Relaxed structures from a DFT study of CH3CH2OH adsorbed on Ru(0001) precovered with 2.9 PF3 per nm²

They can include metastable forms and reference structures, such as a clean host or a free molecule. Learned potentials proposed many of the starting structures, and made any amorphous part.

A slab (C2F9H6OP3Ru64), relaxed in rev-vdW-DF2 with the first 32 atoms held:
85
Lattice="10.8425 0 0 -5.4212 9.3898 0 0 0 25" pbc="T T F"
Ru 0 1.565 6
Ru 2.711 1.565 6
Ru 5.421 1.565 6
Ru 8.132 1.565 6
Ru -1.355 3.912 6
Ru 1.355 3.912 6
Ru 4.066 3.912 6
Ru 6.777 3.912 6
Ru -2.711 6.26 6
Ru 0 6.26 6
Ru 2.711 6.26 6
Ru 5.421 6.26 6
Ru -4.066 8.607 6
Ru -1.355 8.607 6
Ru 1.355 8.607 6
Ru 4.066 8.607 6
Ru 1.355 0.783 8.138
Ru 4.066 0.783 8.138
Ru 6.777 0.783 8.138
Ru 9.487 0.783 8.138
Ru 0 3.13 8.138
Ru 2.711 3.13 8.138
Ru 5.421 3.13 8.138
Ru 8.132 3.13 8.138
Ru -1.355 5.477 8.138
Ru 1.355 5.477 8.138
Ru 4.066 5.477 8.138
Ru 6.777 5.477 8.138
Ru -2.711 7.825 8.138
Ru 0 7.825 8.138
Ru 2.711 7.825 8.138
Ru 5.421 7.825 8.138
Ru 5.415 6.267 10.248
Ru 1.348 8.611 10.248
Ru 0.005 1.566 10.286
Ru 2.709 1.569 10.254
Ru 5.432 1.567 10.268
Ru 8.14 1.557 10.279
Ru -1.356 3.916 10.274
Ru 1.36 3.91 10.276
Ru 4.079 3.907 10.265
Ru 6.783 3.905 10.26
Ru -2.701 6.255 10.276
Ru 0.012 6.262 10.278
Ru 2.72 6.251 10.266
Ru -4.053 8.599 10.269
Ru -1.351 8.593 10.264
Ru 4.082 8.606 10.258
Ru 1.341 0.779 12.329
Ru 6.785 0.808 12.324
Ru 9.502 0.799 12.326
Ru 0.007 3.115 12.32
Ru 2.706 3.148 12.328
Ru 5.425 3.125 12.323
Ru 8.128 3.097 12.327
Ru 1.379 5.461 12.316
Ru 4.048 5.458 12.321
Ru -2.719 7.835 12.322
Ru 0.007 7.83 12.315
Ru 5.44 7.85 12.322
Ru 4.063 0.776 12.45
Ru -1.321 5.492 12.385
Ru 6.75 5.477 12.436
Ru 2.711 7.833 12.446
P 4.014 0.69 14.637
P 6.521 5.384 14.624
O -1.226 5.621 14.61
P 2.711 7.963 14.632
H -0.989 6.537 14.865
H 0.567 4.66 15.123
H -0.941 3.705 15.246
F 5.078 5.219 15.276
F 2.674 0.969 15.442
F 4.071 7.988 15.449
F -1.046 8.709 15.401
F 2.041 9.199 15.377
F 4.95 1.62 15.514
F 7.209 4.219 15.46
C -0.485 4.684 15.456
F 6.992 6.586 15.547
F 1.996 6.837 15.508
C -0.613 5.079 16.909
H -0.177 6.074 17.087
H -1.663 5.083 17.226
H -0.061 4.358 17.53

A slab (C2F9H6OP3Ru64), relaxed in rev-vdW-DF2 with the first 32 atoms held:
85
Lattice="10.8425 0 0 -5.4212 9.3898 0 0 0 25" pbc="T T F"
Ru 0 1.565 6
Ru 2.711 1.565 6
Ru 5.421 1.565 6
Ru 8.132 1.565 6
Ru -1.355 3.912 6
Ru 1.355 3.912 6
Ru 4.066 3.912 6
Ru 6.777 3.912 6
Ru -2.711 6.26 6
Ru 0 6.26 6
Ru 2.711 6.26 6
Ru 5.421 6.26 6
Ru -4.066 8.607 6
Ru -1.355 8.607 6
Ru 1.355 8.607 6
Ru 4.066 8.607 6
Ru 1.355 0.783 8.138
Ru 4.066 0.783 8.138
Ru 6.777 0.783 8.138
Ru 9.487 0.783 8.138
Ru 0 3.13 8.138
Ru 2.711 3.13 8.138
Ru 5.421 3.13 8.138
Ru 8.132 3.13 8.138
Ru -1.355 5.477 8.138
Ru 1.355 5.477 8.138
Ru 4.066 5.477 8.138
Ru 6.777 5.477 8.138
Ru -2.711 7.825 8.138
Ru 0 7.825 8.138
Ru 2.711 7.825 8.138
Ru 5.421 7.825 8.138
Ru 1.35 3.915 10.247
Ru 4.056 8.612 10.245
Ru 0.012 1.557 10.263
Ru 2.72 1.556 10.27
Ru 5.414 1.57 10.251
Ru 8.145 1.562 10.267
Ru -1.351 3.913 10.286
Ru 4.079 3.91 10.271
Ru 6.782 3.903 10.276
Ru -2.709 6.26 10.273
Ru 0.003 6.257 10.29
Ru 2.723 6.255 10.265
Ru 5.434 6.252 10.264
Ru -4.053 8.601 10.264
Ru -1.343 8.606 10.276
Ru 1.363 8.597 10.266
Ru 1.363 0.775 12.323
Ru 4.052 0.764 12.328
Ru 9.502 0.808 12.318
Ru -0.006 3.09 12.309
Ru 8.132 3.127 12.322
Ru 5.433 3.152 12.33
Ru 1.383 5.503 12.314
Ru 4.077 5.476 12.326
Ru 6.766 5.46 12.326
Ru -2.696 7.843 12.325
Ru 0.003 7.827 12.327
Ru 2.696 7.795 12.322
Ru 6.773 0.782 12.449
Ru -1.35 5.469 12.376
Ru 5.412 7.833 12.443
Ru 2.699 3.136 12.454
P 6.727 0.805 14.641
P 2.599 3.185 14.637
O -1.219 5.08 14.561
P 5.348 7.985 14.628
H -0.298 4.872 14.823
H -1.237 7.767 15.125
H -2.919 5.916 15.305
F 4.645 9.22 15.34
F 5.365 1.057 15.423
F 1.474 4.073 15.391
F 2.329 1.867 15.478
F 7.599 1.85 15.459
F 3.81 3.72 15.507
F 4.661 6.851 15.502
F -4.146 8.063 15.473
F 1.735 8.906 15.466
C -1.889 5.776 15.658
C -1.214 7.086 15.992
H -0.165 6.932 16.291
H -1.902 5.083 16.514
H -1.739 7.58 16.822

A slab (C2F9H6OP3Ru64), relaxed in rev-vdW-DF2 with the first 32 atoms held:
85
Lattice="10.8425 0 0 -5.4212 9.3898 0 0 0 25" pbc="T T F"
Ru 0 1.565 6
Ru 2.711 1.565 6
Ru 5.421 1.565 6
Ru 8.132 1.565 6
Ru -1.355 3.912 6
Ru 1.355 3.912 6
Ru 4.066 3.912 6
Ru 6.777 3.912 6
Ru -2.711 6.26 6
Ru 0 6.26 6
Ru 2.711 6.26 6
Ru 5.421 6.26 6
Ru -4.066 8.607 6
Ru -1.355 8.607 6
Ru 1.355 8.607 6
Ru 4.066 8.607 6
Ru 1.355 0.783 8.138
Ru 4.066 0.783 8.138
Ru 6.777 0.783 8.138
Ru 9.487 0.783 8.138
Ru 0 3.13 8.138
Ru 2.711 3.13 8.138
Ru 5.421 3.13 8.138
Ru 8.132 3.13 8.138
Ru -1.355 5.477 8.138
Ru 1.355 5.477 8.138
Ru 4.066 5.477 8.138
Ru 6.777 5.477 8.138
Ru -2.711 7.825 8.138
Ru 0 7.825 8.138
Ru 2.711 7.825 8.138
Ru 5.421 7.825 8.138
Ru 1.348 3.914 10.246
Ru 4.057 8.611 10.244
Ru 0.011 1.558 10.265
Ru 2.719 1.556 10.27
Ru 5.414 1.571 10.251
Ru 8.144 1.562 10.266
Ru -1.351 3.913 10.288
Ru 4.079 3.911 10.27
Ru 6.782 3.902 10.277
Ru -2.712 6.26 10.276
Ru 0.003 6.256 10.286
Ru 2.723 6.255 10.264
Ru 5.434 6.252 10.266
Ru -4.053 8.603 10.265
Ru -1.343 8.606 10.275
Ru 1.363 8.597 10.265
Ru 1.359 0.783 12.325
Ru 4.051 0.763 12.326
Ru 9.5 0.807 12.321
Ru -0.007 3.098 12.316
Ru 5.433 3.148 12.329
Ru 8.132 3.121 12.321
Ru 1.382 5.5 12.312
Ru 4.071 5.477 12.325
Ru 6.764 5.454 12.331
Ru -2.694 7.847 12.325
Ru 0.004 7.823 12.32
Ru 2.7 7.795 12.321
Ru 6.772 0.779 12.45
Ru 2.701 3.138 12.45
Ru -1.361 5.478 12.378
Ru 5.414 7.834 12.439
P 6.654 0.654 14.636
P 2.615 3.22 14.636
O -1.186 5.537 14.62
P 5.406 7.97 14.628
H -0.217 5.54 14.756
H 7.041 4.982 14.921
H -1.725 3.542 14.981
F 5.287 0.937 15.396
F 1.563 4.188 15.378
F -4.07 8.131 15.424
F 1.57 8.683 15.387
F 4.635 9.147 15.369
F 2.266 1.93 15.489
F 3.873 3.677 15.487
C -1.771 4.516 15.501
F 4.817 6.787 15.509
F 7.556 1.589 15.555
C 7.658 4.914 15.837
H -1.138 4.462 16.399
H -3.213 5.883 16.352
H 7.199 4.148 16.478

A slab (C2F9H6OP3Ru64), relaxed in rev-vdW-DF2 with the first 32 atoms held:
85
Lattice="10.8425 0 0 -5.4212 9.3898 0 0 0 25" pbc="T T F"
Ru 0 1.565 6
Ru 2.711 1.565 6
Ru 5.421 1.565 6
Ru 8.132 1.565 6
Ru -1.355 3.912 6
Ru 1.355 3.912 6
Ru 4.066 3.912 6
Ru 6.777 3.912 6
Ru -2.711 6.26 6
Ru 0 6.26 6
Ru 2.711 6.26 6
Ru 5.421 6.26 6
Ru -4.066 8.607 6
Ru -1.355 8.607 6
Ru 1.355 8.607 6
Ru 4.066 8.607 6
Ru 1.355 0.783 8.138
Ru 4.066 0.783 8.138
Ru 6.777 0.783 8.138
Ru 9.487 0.783 8.138
Ru 0 3.13 8.138
Ru 2.711 3.13 8.138
Ru 5.421 3.13 8.138
Ru 8.132 3.13 8.138
Ru -1.355 5.477 8.138
Ru 1.355 5.477 8.138
Ru 4.066 5.477 8.138
Ru 6.777 5.477 8.138
Ru -2.711 7.825 8.138
Ru 0 7.825 8.138
Ru 2.711 7.825 8.138
Ru 5.421 7.825 8.138
Ru 1.349 3.913 10.247
Ru 4.057 8.612 10.245
Ru 0.013 1.558 10.265
Ru 2.719 1.557 10.271
Ru 5.414 1.571 10.251
Ru 8.143 1.563 10.268
Ru -1.351 3.912 10.286
Ru 4.079 3.91 10.27
Ru 6.782 3.902 10.277
Ru -2.71 6.26 10.274
Ru 0.002 6.257 10.289
Ru 2.724 6.255 10.263
Ru 5.435 6.252 10.266
Ru -4.053 8.602 10.264
Ru -1.343 8.606 10.275
Ru 1.363 8.597 10.263
Ru 1.363 0.777 12.325
Ru 4.051 0.763 12.328
Ru 9.5 0.81 12.319
Ru -0.008 3.093 12.313
Ru 8.132 3.122 12.322
Ru 5.432 3.151 12.328
Ru 1.384 5.504 12.31
Ru 4.076 5.477 12.325
Ru 6.764 5.459 12.33
Ru -2.692 7.842 12.326
Ru 0.001 7.825 12.324
Ru 2.696 7.794 12.32
Ru 6.771 0.779 12.448
Ru -1.348 5.473 12.375
Ru 5.412 7.835 12.443
Ru 2.701 3.139 12.453
P 6.656 0.716 14.637
P 2.622 3.239 14.636
O -1.152 5.197 14.571
P 5.317 8.026 14.624
H -0.206 5.111 14.801
H 7.049 5.173 15.028
H -2.021 6.968 15.253
F 4.533 9.231 15.306
F 5.284 0.999 15.39
F 1.567 4.216 15.377
F 1.583 8.769 15.425
F 7.546 1.69 15.521
F 2.275 1.959 15.506
F 3.876 3.712 15.484
F 4.681 6.873 15.513
F -4.195 8.201 15.481
C -1.86 5.942 15.619
C 7.689 5.232 15.929
H 7.873 4.207 16.278
H -1.195 5.981 16.495
H 7.13 5.782 16.699
